{"formula": "(0001) face of ruthenium with atomic oxygen adsorbed in one of every four hcp hollows (2×2 periodicity)", "case": "reaction MoF6 → MoF5* + F*, 10 Pa gas pressure, 1.01 nm² cell", "xc": "transition-state theory on rev-vdW-DF2//r2SCAN+rVV10", "remark": "this method missed its lab check on sticking probabilities", "Arrhenius activation energy of the surface reaction starting from the adsorbed state at 250 °C [eV]": 0.04, "decadic logarithm of the rate coefficient in s⁻¹ for reaction out of the adsorbed state at 250 °C": 12.0, "log10 of the forward turnover frequency in s⁻¹ at 250 °C, neglecting the reverse reaction": 4.1}
{"formula": "bare (100) face of TiN", "case": "reaction Mo(NtBu)2(NMe2)2 → Mo(NtBu)2(NMe2)* + NMe2* (Mo(NtBu)2(NMe2)2 = bis(tert-butylimido)bis(dimethylamido)molybdenum) at a full inhibitor layer of butanethiol (bound by BuSH → C4H9S* + ½ H2; 5.6 per nm²), less one molecule per cell,, 10 Pa gas pressure, 1.78 nm² cell", "xc": "transition-state theory on rev-vdW-DF2//r2SCAN+rVV10", "remark": "not checked against measurements; a surface atom is drawn up, over an unknown barrier; from a constrained structure, not a true saddle; its electronic state is in doubt; the reference layer relaxed to a lower form; with estimated vibrations", "Arrhenius activation energy of the surface reaction starting from the adsorbed state at 250 °C [eV]": 5.89, "decadic logarithm of the rate coefficient in s⁻¹ for reaction out of the adsorbed state at 250 °C": -48.1, "log10 of the fraction of impinging molecules that react at 250 °C": -62.9}
{"formula": "NH2/NH-terminated amorphous Si3N4 (4.3 NH2/nm², 4.3 NH/nm²)", "case": "reaction benzaldehyde → C7H6O* (in which the surface's Si-N bond parts), 10 Pa gas pressure, 1.16 nm² cell", "xc": "transition-state theory on HSE06-D3(BJ)//r2SCAN+rVV10", "remark": "r2SCAN+rVV10 missed its lab check on sticking probabilities; its edge-sharing tetrahedra may be unusually reactive; one patch of a glass that a learned potential made; the slab has a lower form", "Arrhenius activation energy of the surface reaction starting from the adsorbed state at 250 °C [eV]": 1.21, "decadic logarithm of the rate coefficient in s⁻¹ for reaction out of the adsorbed state at 250 °C": -0.6, "log10 of the backward rate constant (s⁻¹) at 250 °C": -3.4, "log10 of the forward turnover frequency in s⁻¹ at 250 °C, neglecting the reverse reaction": -6.0}
{"formula": "bare (110) face of tungsten", "case": "reaction AlCl3 → AlCl2* + Cl* at a full inhibitor layer of (dimethylamino)trimethylsilane (bound by SiMe3(NMe2) → SiC5H14N* + ½ H2; 2.0 per nm²), 10 Pa gas pressure, 1.48 nm² cell", "xc": "transition-state theory on r2SCAN+rVV10", "remark": "not checked against measurements; from a constrained structure, not a true saddle; the inhibitors move aside, over an unknown barrier; the top may be a constrained point on the way into the layer; with estimated vibrations", "Arrhenius activation energy of the surface reaction starting from the adsorbed state at 250 °C [eV]": 0.78, "log10 of the prefactor of the reaction from the adsorbed state in s⁻¹ at 250 °C": 12.7, "decadic logarithm of the rate coefficient in s⁻¹ for reaction out of the adsorbed state at 250 °C": 5.2, "log10 of the fraction of impinging molecules that react at 250 °C": 0.0}
{"formula": "amorphous SiO2 with 4.1 OH/nm²", "case": "reaction O-H* + SiH(NMe2)3 → O-SiH(NMe2)2* + HNMe2 (SiH(NMe2)3 = tris(dimethylamino)silane) at a full inhibitor layer of (dimethylamino)trimethylsilane (bound by SiMe3(NMe2) + H* → SiC3H9* + C2H7N; 2.8 per nm²), less one molecule per cell,, 10 Pa gas pressure, 1.45 nm² cell", "xc": "transition-state theory on rev-vdW-DF2//r2SCAN+rVV10", "remark": "not checked against measurements; a higher saddle may lie on the way; an unconfirmed saddle; one patch of a glass that a learned potential made; the slab has a lower form; with estimated vibrations", "Arrhenius activation energy of the surface reaction starting from the adsorbed state at 250 °C [eV]": 0.94, "decadic logarithm of the rate coefficient in s⁻¹ for reaction out of the adsorbed state at 250 °C": 2.2, "log10 of the fraction of impinging molecules that react at 250 °C": -11.2}
{"formula": "amorphous Al2O3 with 7.2 OH/nm²", "case": "reaction O-H* + SiMe2(tBu)(NMe2) → O-SiMe2(tBu)* + HNMe2 (SiMe2(tBu)(NMe2) = (tert-butyl)(dimethylamino)dimethylsilane), 10 Pa gas pressure, 1.11 nm² cell", "xc": "transition-state theory on r2SCAN+rVV10", "remark": "this method missed its lab check on sticking probabilities; one patch of a glass that a learned potential made; the saddle may be that of another motion; the slab has a lower form", "Arrhenius activation energy of the surface reaction starting from the adsorbed state at 250 °C [eV]": 1.30, "log10 of the prefactor of the reaction from the adsorbed state in s⁻¹ at 250 °C": 11.0, "decadic logarithm of the rate coefficient in s⁻¹ for reaction out of the adsorbed state at 250 °C": -1.5, "log10 of the backward rate constant (s⁻¹) at 250 °C": -5.5, "log10 of the fraction of impinging molecules that react at 250 °C": -11.1}
{"formula": "amorphous HfO2 with 6.7 OH/nm²", "case": "reaction [C5H9O2]* + Hf(NMe2)4 → NMe2* + [C5H9O2]Hf(NMe2)3* (Hf(NMe2)4 = tetrakis(dimethylamido)hafnium) at a full inhibitor layer of pivalic acid (bound by tBuCOOH + OH* → C5H9O2* + H2O; 3.3 per nm²), 10 Pa gas pressure, 1.19 nm² cell", "xc": "transition-state theory on ωB97M-V//r2SCAN+rVV10", "remark": "not checked against measurements; a higher saddle may lie on the way; an unconfirmed saddle; one patch of a glass that a learned potential made; with estimated vibrations", "Arrhenius activation energy of the surface reaction starting from the adsorbed state at 250 °C [eV]": 1.81, "decadic logarithm of the rate coefficient in s⁻¹ for reaction out of the adsorbed state at 250 °C": -9.9, "log10 of the forward turnover frequency in s⁻¹ at 250 °C, neglecting the reverse reaction": -19.1}
{"formula": "bare (110) face of molybdenum", "case": "reaction Hf(NMe2)4 → C8H23HfN4* + H* (by C-H scission; Hf(NMe2)4 = tetrakis(dimethylamido)hafnium) at a full inhibitor layer of bis(dimethylamino)dimethylsilane (bound by SiMe2(NMe2)2 → SiC6H17N2* + ½ H2; 2.0 per nm²), less one molecule per cell,, 10 Pa gas pressure, 1.54 nm² cell", "xc": "transition-state theory on rev-vdW-DF2//r2SCAN+rVV10", "remark": "not checked against measurements; an unconfirmed saddle; the inhibitors move aside, over an unknown barrier; with estimated vibrations", "Arrhenius activation energy of the surface reaction starting from the adsorbed state at 250 °C [eV]": 0.59, "decadic logarithm of the rate coefficient in s⁻¹ for reaction out of the adsorbed state at 250 °C": 7.4, "log10 of the backward rate constant (s⁻¹) at 250 °C": 1.7, "log10 of the fraction of impinging molecules that react at 250 °C": -4.7}